scalar-relativistic r2SCAN predicts that a neutral Li atom interacting with a neutral Zr atom in vacuum (lowest electronic state found, relative to the separated-atom limit) (remark: not checked against measurements; r2SCAN's free Zr atom has a configuration that isn't the lowest in CCSD(T)) has a potential energy of interaction with the atoms 2 Å apart of 0.383 eV, a potential energy of interaction with the atoms 2.2 Å apart of -0.133 eV and a potential energy of interaction with the atoms 2.4 Å apart of -0.499 eV.

DFT (PBEsol) gives the asymmetric 61.9° grain boundary (1 -5 5)/(-7 -1 1) (Σ17) in CsCl-type RhAl (remark: not checked against measurements) a grain boundary energy of 1.76 J/m2.

r2SCAN ΔSCF on r2SCAN+rVV10 geometries gives a surface In atom (bonded to 4 O, and to O of the adsorbate; 1.1 Å below the adsorbate-free surface's top heavy atom) beside reacted HCOOH (split into CHO2 (on In and Zn) and H (on O)) on bare amorphous InGaZnO4 substrate (adsorbed at an areal density of 0.86/nm²) (remark: its lab check passed, but had no case like this; one small patch, and a learned potential made the glass; its calibration, in a metal, may not carry over; other products may be lower) an In 3d5/2 core-level binding energy (CLBE, from the surface's pre-adsorption vacuum level, aligned to one measured peak) of 450.84 eV.

r2SCAN-D4//PBE0-D3(BJ) gives the gas-phase reaction Sn(NMe2)4 + H2O → Sn(NMe2)3(OH) + HNMe2 (remark: not checked against measurements) a reaction enthalpy at 298 K of -29.4 kJ/mol.

PBE0-D3(BJ)//ωB97X-D3(BJ) gives the gas-phase electron-impact dissociative ionization e + RhBr2 → RhBr⁺ + Br + 2e (remark: not checked against measurements; includes a large, rough spin-orbit shift) a thermodynamic threshold energy at 0 K of 11.32 eV.

LAK + Boltzmann transport gives C54 TiSi2(001) under a thin melt-quenched SiO2 layer (layer of 38 atoms per nm², mean of 2 samples, 157 Å² surface cell, with a the shortest axis and c the longest) (remark: the same calculation in r2SCAN missed its lab check on pure metals; a learned potential made the layer; the bare face reconstructs in this cell) a surface diffuseness 1 − p (0 = fully specular) of 0.733, an excess resistivity × film thickness per surface, thick-film limit, mean over current directions of 11.99 μΩ cm nm, a (ρ_film − ρ0)·t/2 for a thick film with two identical surfaces, j ∥ [100] of 13.28 μΩ cm nm and a (ρ_film − ρ0)·t/2 for a thick film with two identical surfaces, j ∥ [010] of 10.68 μΩ cm nm.

LC-ωPBE-D3(BJ)/SMD//B3LYP-D4 gives the aqueous cleavage of the Si-Si bond of SiH2(OH)-SiH2BH3⁻ (a cluster model of boron-doped silicon) by HF (3 added explicit waters, c(etchant) = 1 mol/L, along the associative path) (remark: this method missed its lab check) an overall free-energy barrier ΔG‡ (25 °C, largest climb from the reactants or any earlier minimum) of 146.2 kJ/mol and a log10(k_Eyring/s⁻¹) per bond at 25 °C with 1 mol/L etchant of -12.8.

rev-vdW-DF2 predicts that In substituting for one Al atom at a depth of 4.9 Å in Al/Sc-terminated Al3Sc(111) has an In height above the topmost atoms of the clean surface of -4.89 Å, an off-site relaxation distance of indium of 0.04 Å, a minimum In–Sc interatomic distance of 2.92 Å, a minimum In–Al interatomic distance of 2.93 Å, an atoms-in-molecules (AIM) charge of indium of -0.92 e and a Δr_max (host atoms) of 0.10 Å.

r2SCAN on HSE06 geometries gives Cl at the C position (ClC) in 3C-SiC (3C polytype, charge +2, spin 1/2, about Td symmetry, nucleus: C with 4 Si at 1.82 to 1.92 Å, 1.82 Å from the atom with the most spin, mean of 12 alike) (remark: the cell is far too small for this state) a net spin within the atom's Voronoi cell of 0.003 electrons.

PBEsol ΔSCF on r2SCAN+rVV10 geometries gives a Cl atom (in Cl3Mo; bonded to Mo, and to Si of the surface; one of 3 alike) of reacted MoCl5 (split into Cl3Mo (on Co and Si), Cl (on Co and Si) and Cl (on Si)) on CoSi2(111) (bare, Si-Co-Si termination) (adsorbed at an areal density of 0.91/nm²) (remark: not checked against measurements; other products may be lower) a Cl 2p3/2 BE shift (after adding the work function of the surface without adsorbates, reference: Cl attached to H in HCl vapor) of -3.58 eV.

DFT (r2SCAN) gives interstitial vanadium in Ge (at the global minimum of its migration energy profile) (remark: this method missed its lab check) a min eig(Pij), elastic dipole tensor, q = +1, EF − E_VBM = 0 (positive for expansion) of 4.7 eV, an intermediate principal value of the elastic dipole tensor (positive = expansive) for charge state +1, Fermi level at the VBM of 6.0 eV and a largest elastic dipole eigenvalue at charge +1, Fermi energy at the valence-band maximum (positive if the lattice expands) of 6.0 eV.

hybrid DFT (HSE06) predicts that TiCu3 (Pmmn) (r2SCAN structure, axes a < c < b) has a ballistic-limit conductance per cross-sectional area, current crossing the (001) plane of 0.520 ×10¹⁵ S/m², a ballistic-limit conductance per cross-sectional area, current crossing the (100) plane of 0.542 ×10¹⁵ S/m², a ballistic-limit conductance per cross-sectional area, current crossing the (010) plane of 0.869 ×10¹⁵ S/m², a ballistic-limit conductance per cross-sectional area, current crossing the (110) plane of 0.657 ×10¹⁵ S/m², a ballistic-limit conductance per cross-sectional area, current crossing the (101) plane of 0.548 ×10¹⁵ S/m² and a ballistic-limit conductance per cross-sectional area, current crossing the (011) plane of 0.684 ×10¹⁵ S/m².

CCSD(T)//PBE0-D3(BJ) gives the gas-phase reaction Ga(dmap) + H2O → Ga(OH) + Hdmap (dmap: 1-dimethylamino-2-propoxo) (remark: not checked against measurements; the saddle lies below the separated products; the reactants first form a complex; the barrier from the reactants' complex may be much higher) a ΔH‡ (298 K), one step, relative to separated reactants of -10.4 kJ/mol.

transition-state theory with Eckart tunneling on ωB97M-V//ωB97X-D3(BJ) gives the gas-phase protolysis Pt(MeCp)(CH3)3 + HCl → Pt(MeCp)(CH3)2Cl + CH4 (remark: this method missed its lab check on rates) a log₁₀ of the rate coefficient in cm³ molecule⁻¹ s⁻¹ at 100 °C in the high-pressure limit of -29.7, a log₁₀ of the rate coefficient in cm³ molecule⁻¹ s⁻¹ at 200 °C in the high-pressure limit of -26.4, a log₁₀ of the rate coefficient in cm³ molecule⁻¹ s⁻¹ at 300 °C in the high-pressure limit of -24.2 and a log₁₀ of the rate coefficient in cm³ molecule⁻¹ s⁻¹ at 400 °C in the high-pressure limit of -22.6.

RPBE ΔSCF on r2SCAN+rVV10 geometries gives a surface Cu atom (bonded to 8 Cu, and to O of the adsorbate; 0.1 Å above the adsorbate-free surface's top heavy atom; one of 3 alike) beside reacted MoO2Cl2 (split into ClMoO2 (on Cu) and Cl (on Cu)) on bare Cu(100) slab (adsorbed at an areal density of 0.99/nm²) (remark: its lab check passed, but had no case like this; other products may be lower) a Cu 2p3/2 binding energy (referenced to the Fermi level, calibrated to one measured line) of 932.57 eV and an EB(Cu 2p3/2) − EB(substrate Cu 2p3/2) of -0.24 eV.

PBE0-D3(BJ) predicts that gaseous Sr(iPrCp)2 has an electric dipole moment of 1.87 D, an E_HOMO of -5.80 eV, a calculated ΔE_HOMO-LUMO of 5.22 eV, a zero point energy of 876.9 kJ/mol, a standard absolute molar entropy, 298 K of 588 J/(mol K) and a strongest infrared absorption peak, harmonic wavenumber of 762 1/cm.

rev-vdW-DF2 gives Ni(CH2CCH2) adsorbed on Si-terminated NiSi2(111) a net QTAIM charge on the adsorbate of -1.35 e, an adsorbate-induced work function change, one adsorbate per 1.15 nm² of -0.37 eV and a largest harmonic frequency of the adsorbed species of 3095 1/cm.

RPBE//rev-vdW-DF2 predicts that the CH2CO/Ir(111) adsorption system (remark: the same calculation in rev-vdW-DF2 missed its lab check) has an adsorbate binding energy (negative = attractive) of -0.87 eV and a formation energy relative to CH4(g), H2O(g) and H2(g) of 3.08 eV.

rev-vdW-DF2 predicts that the band of the rock of CH3 bonded to O (mixed with the up-and-down vibration of H bonded to three Ru; 2 modes per cell) at the reacting site before the step OMe* + H* → MeOH (earlier: MeOH dissociates at a bond to H) on bare ruthenium (0001) substrate (computational cell 1.0 nm² in area) (remark: not checked against measurements) has an infrared intensity per cell for polarization perpendicular to the surface of 0.0 km/mol.

PBE0-D3(BJ)//ωB97X-D3(BJ) gives gaseous MoO2Cl(NEtMe) (name: chloro(ethylmethylamido)dioxomolybdenum) (remark: not checked against measurements; the ion is at best metastable) an adiabatic ionization energy (AIE) of 8.81 eV.

optB88-vdW//rev-vdW-DF2 predicts that Nb3B2 (P4/mbm) (remark: not checked against measurements) has a heat of formation at 298 K from harmonic phonons of -0.636 eV/atom.

r2SCAN+rVV10 gives polar orthorhombic (Pca21) HfO2 with Y on 6.25% of the cation sites, Ti on 3.12% of the cation sites and compensating vacancies on 1.56% of the O sites (stress-free, one quasi-random Hf29Y2TiO63 cell) a mean static dielectric constant at fixed strain of 22.0, an εaa(0) at fixed strain, a being the long axis of 19.1, a clamped static relative permittivity along b of 23.0 and a static k value along the polar c axis at fixed strain of 24.0.

ωB97M(2)//PBE0-D3(BJ) predicts that the gas-phase reaction SiH(CH3)3 → Si(CH3)2 + CH4 (remark: not checked against measurements) has a reaction enthalpy at 298 K of 221.2 kJ/mol.

binary-encounter-Bethe (BEB) theory on Hartree-Fock orbitals with an ωB97M-V threshold gives gaseous Sn(SiMe3)Cl3 (name: trichloro(trimethylsilyl)tin) (remark: not checked against measurements) a σ_max (total electron-impact ionization) of 23.7 Å² and an electron energy E_max at peak ionization cross section of 70 eV.